Simulation summary

Task: estimate the r2SCAN result for KSc2PaS4 in R-3m.
Answer: calculated band gap 0.00 eV

Q: What does G0W0 from r²SCAN give for scheelite-type AgTcO4 in I41/a?
A: The least direct gap by G0W0 from r2SCAN is 3.20 eV and the excess of the least direct gap over the band gap by G0W0 from r2SCAN is 0.18 eV.